First-principles data

KLiMg3O4 (Cm) / HSE06 / ρ 2.737 g/cm³ / average nearest-neighbour interatomic distance 2.036 Å / lattice parameter along the a axis 11.40 Å / b lattice parameter 3.387 Å / unit-cell edge length c 7.972 Å / β (conventional cell) 133.8 degrees
InAl3P3Sb (P3m1) / r2SCAN / ρ 3.567 g/cm³ / average nearest-neighbour interatomic distance 2.436 Å / lattice parameter along the a axis 4.058 Å / unit-cell edge length c 13.40 Å / avg. NN distance at the Sb site (4 neighbors) 2.597 Å